DFT results

Crystal  Symmetry  Case  Theory  Magnetic moment [μB per atom]
Ru3HgC  R-3m  -  AM05  0.00
CrSiTe3  R-3, no. 148  freestanding sheet, 1 layer  PBE+D3(BJ)  0.60